Relaxed structures from a DFT study of La on Zn's site in MgZn3Se4 (P-43m)

They can include metastable forms and reference structures, such as a clean host or a free molecule. Learned potentials proposed many of the starting structures, and made any amorphous part.

A periodic cell (LaMg6Se24Zn17, charge +1), relaxed in DD-RSH-CAM:
48
Lattice="-5.7376 -5.7376 5.7376 -5.7376 5.7376 5.7376 -5.7376 0 -11.4751" pbc="T T T"
Se -10.059 -1.516 -7.151
Se -7.388 1.215 -6.996
Zn -8.53 -2.878 -5.8
Zn -8.694 2.859 -5.671
Mg -5.715 -0.115 -5.636
Se -9.847 -4.5 -4.459
Se -7.232 -1.517 -4.214
Se -10.055 1.433 -4.233
Zn -2.871 -0.023 -2.871
Zn -8.508 0.096 -2.865
Zn -11.479 2.885 -2.866
Zn -5.729 -2.866 -2.804
La -11.492 -2.843 -2.85
Se -7.216 -4.289 -1.458
Se -12.903 1.432 -1.499
Se -10.015 4.274 -1.463
Se -4.285 -1.434 -1.441
Se -7.139 1.52 -1.447
Se -9.804 -1.25 -1.232
Mg -5.74 0.01 0.009
Zn -8.592 2.885 -0.001
Zn -8.505 -2.893 0.101
Mg -11.475 0.105 0.098
Se -10 -4.298 1.445
Se -12.897 -1.511 1.408
Se -7.192 4.301 1.441
Se -7.164 -1.426 1.513
Se -9.997 1.534 1.503
Se -4.259 1.451 1.457
Zn -11.438 -2.875 2.833
Zn -2.966 -0.112 2.845
Zn -5.745 2.874 2.805
Zn -5.777 -2.881 2.899
Zn -14.253 -0.105 2.888
Zn -8.605 0.03 2.868
Se -10.049 -1.425 4.221
Se -7.213 1.532 4.233
Se -4.244 4.227 4.216
Se -7.215 -4.302 4.287
Zn -8.707 -2.894 5.63
Mg -5.735 0.102 5.639
Mg -5.76 5.632 5.641
Mg -11.474 0.007 5.729
Zn -8.619 2.885 5.733
Se -7.406 -1.255 6.967
Se -10.071 1.518 7.179
Se -7.199 4.273 7.199
Zn -8.702 0.094 8.596

A periodic cell (LaMg6Se24Zn17, net moment 1 μB), relaxed in DD-RSH-CAM with forces of up to 0.13 eV/Å left:
48
Lattice="-5.7376 -5.7376 5.7376 -5.7376 5.7376 5.7376 -5.7376 0 -11.4751" pbc="T T T"
Se -7.533 1.047 -6.805
Zn -8.565 -2.869 -5.679
Mg -5.652 -0.12 -5.624
Zn -8.676 2.881 -5.606
Se -12.899 4.266 -4.3
Se -9.911 -4.325 -4.247
Se -7.162 -1.511 -4.19
Se -10.057 1.447 -4.173
La -12.11 -2.829 -2.872
Zn -2.846 -0.034 -2.902
Zn -5.73 2.843 -2.918
Zn -8.535 0.01 -2.833
Zn -11.492 2.895 -2.822
Se -15.685 -1.468 -1.485
Se -4.252 -1.452 -1.463
Se -9.973 4.277 -1.465
Se -9.889 -1.458 -1.429
Se -12.92 1.487 -1.424
Se -7.135 1.47 -1.445
Mg -11.45 -0.058 -0.053
Zn -8.515 -2.861 0.018
Mg -17.136 0.02 0.026
Mg -5.667 0.025 0.015
Zn -8.59 2.847 -0.012
Se -9.962 -4.278 1.444
Se -10.029 1.458 1.425
Se -7.172 4.283 1.408
Se -12.909 -1.472 1.457
Se -7.163 -1.403 1.465
Se -4.176 1.484 1.485
Zn -8.607 0.034 2.835
Zn -5.705 2.92 2.812
Zn -5.804 -2.863 2.868
Zn -2.934 -0.175 2.858
Zn -14.25 -0.008 2.903
Zn -11.437 2.825 2.911
Se -10.035 -1.464 4.178
Se -7.18 1.54 4.182
Se -7.173 -4.344 4.254
Se -4.338 -1.557 4.322
Se -12.87 1.435 4.326
Zn -8.631 -2.904 5.583
Mg -5.66 0.145 5.617
Mg -11.395 -0.022 5.737
Zn -8.579 2.871 5.715
Se -7.544 -1.04 6.775
Se -10.061 1.552 7.186
Zn -8.656 0.157 8.63

A periodic cell (LaMg6Se24Zn17, charge -1), relaxed in DD-RSH-CAM with forces of up to 0.15 eV/Å left:
48
Lattice="-5.7376 -5.7376 5.7376 -5.7376 5.7376 5.7376 -5.7376 0 -11.4751" pbc="T T T"
Se -9.884 -1.599 -7.241
Se -7.291 1.299 -7.144
Mg -11.274 -0.063 -5.766
Mg -5.699 -0.09 -5.765
Zn -8.616 2.899 -5.793
Mg -11.411 5.675 -5.727
Zn -9.434 -2.159 -4.822
Se -7.022 -1.591 -4.311
Se -4.249 1.394 -4.319
Se -9.999 1.596 -4.342
Se -12.896 4.22 -4.29
Se -10.183 -4.404 -4.078
Zn -8.793 -0.237 -3.15
Zn -5.781 2.799 -2.965
Zn -2.844 -0.084 -2.938
Zn -11.511 2.783 -2.832
La -11.637 -2.134 -2.631
Se -12.779 1.08 -1.651
Se -7.217 1.377 -1.622
Se -9.99 4.176 -1.455
Se -4.211 -1.438 -1.41
Se -9.59 -1.132 -0.948
Mg -5.794 0.006 -0.071
Zn -8.504 2.779 -0.087
Zn -8.426 -2.982 0.118
Mg -11.405 0.197 0.212
Se -12.899 -1.451 1.378
Se -4.285 1.403 1.408
Se -7.143 4.243 1.382
Se -7.077 -1.483 1.523
Se -9.862 1.556 1.589
Zn -2.889 -0.094 2.796
Zn -5.717 2.843 2.813
Zn -5.697 -2.904 2.931
Zn -14.365 -0.091 2.853
Zn -8.51 -0.03 2.89
Zn -11.405 2.881 2.966
Se -10.05 -1.518 4.125
Se -7.158 -4.398 4.23
Se -12.912 1.391 4.242
Se -7.081 1.433 4.269
Zn -8.719 -3.031 5.529
Mg -11.421 -0.065 5.656
Zn -8.515 2.833 5.696
Se -7.544 -1.25 6.696
Se -10.09 1.527 7.076
Zn -8.728 0.068 8.422
Se -9.984 -1.45 9.903

A periodic cell (LaMg6Se24Zn17, charge -2, net moment 1 μB), relaxed in DD-RSH-CAM with forces of up to 0.20 eV/Å left:
48
Lattice="-5.7376 -5.7376 5.7376 -5.7376 5.7376 5.7376 -5.7376 0 -11.4751" pbc="T T T"
Se -7.384 1.171 -7.066
Zn -8.571 -2.804 -5.711
Mg -5.744 -0.1 -5.713
Se -9.76 -4.474 -4.358
Se -9.91 1.548 -4.328
Se -7.199 -1.458 -4.184
La -11.785 -2.694 -3.14
Zn -2.91 -0.094 -2.968
Zn -11.412 2.873 -2.991
Zn -8.631 0.092 -2.882
Zn -5.662 2.829 -2.817
Zn -13.934 -0.375 -2.289
Se -4.31 -1.471 -1.475
Se -10.005 4.258 -1.465
Se -9.819 -1.415 -1.353
Se -7.169 1.447 -1.442
Se -12.854 1.671 -1.424
Zn -13.757 -2.257 -0.62
Mg -11.606 -0.108 -0.111
Mg -5.758 -0.026 0.012
Zn -8.659 2.787 -0.018
Zn -8.503 -2.907 0.065
Se -7.237 4.258 1.337
Se -10.03 -4.31 1.411
Se -10.088 1.384 1.423
Se -1.539 -1.476 1.457
Se -7.209 -1.429 1.516
Se -4.34 1.418 1.518
Se -12.855 -1.518 1.579
Zn -5.768 -2.892 2.845
Zn -5.814 2.926 2.821
Zn -3.017 -0.163 2.901
Zn -8.715 -0.049 2.91
Zn -11.472 2.812 2.872
Zn -14.215 -0.076 2.966
Se -7.271 -4.351 4.113
Se -7.314 1.543 4.169
Se -9.965 -1.59 4.355
Se -4.443 -1.505 4.412
Se -12.844 1.416 4.359
Se -4.579 4.306 4.362
Mg -5.72 0.297 5.667
Mg -5.901 -5.595 5.823
Mg -11.322 -0.013 5.813
Zn -8.698 2.82 5.779
Zn -8.384 -3.083 5.891
Se -7.616 -0.875 6.823
Se -10.002 1.482 7.32

A periodic cell (LaMg6Se24Zn17, charge -3), relaxed in DD-RSH-CAM:
48
Lattice="-5.7376 -5.7376 5.7376 -5.7376 5.7376 5.7376 -5.7376 0 -11.4751" pbc="T T T"
Se -7.391 1.249 -7.116
Se -10.186 -1.535 -7.024
Mg -5.791 -0.065 -5.788
Zn -8.562 -2.815 -5.675
Se -4.321 1.411 -4.378
Se -9.726 -4.44 -4.277
Se -9.981 1.454 -4.316
Se -7.178 -1.434 -4.191
La -11.688 -2.525 -3.126
Zn -2.921 -0.115 -3.036
Zn -11.423 2.858 -2.994
Zn -8.608 0.095 -2.868
Zn -14.151 -0.179 -2.514
Se -4.301 -1.473 -1.478
Se -7.145 1.476 -1.481
Se -10.011 4.257 -1.48
Se -12.877 1.669 -1.428
Se -9.738 -1.358 -1.252
Zn -13.711 -2.101 -0.795
Mg -11.639 -0.116 -0.117
Mg -5.763 -0.015 -0.011
Zn -8.656 2.78 -0.047
Zn -8.468 -2.926 0.112
Se -7.221 4.232 1.305
Se -10.114 1.405 1.39
Se -12.924 -1.543 1.533
Se -1.545 -1.498 1.464
Se -7.174 -1.425 1.526
Se -4.418 1.38 1.568
Zn -5.803 -2.92 2.903
Zn -11.382 -2.848 2.86
Zn -3.02 -0.16 2.932
Zn -8.748 -0.042 2.873
Zn -11.464 2.823 2.872
Zn -5.796 2.961 2.866
Zn -14.176 -0.078 2.983
Se -7.347 -4.381 4.042
Se -7.333 1.553 4.156
Se -9.964 -1.569 4.278
Se -12.814 1.421 4.374
Se -4.596 4.385 4.407
Mg -5.821 0.239 5.672
Mg -11.282 -0.061 5.767
Zn -8.685 2.81 5.787
Mg -5.948 -5.461 5.912
Zn -7.903 -3.634 6.416
Se -7.703 -0.987 6.753
Se -10.022 1.475 7.328
